## Cs2SnCl6 (cesium hexachlorostannate(IV)) in P-3m1, #164
DFT (PBE) results
ρ: 3.18 g/cm^3
decomposition energy ΔEd (compound minus competing phases): 26 meV/atom
E_coh per atom: 3.01 eV per atom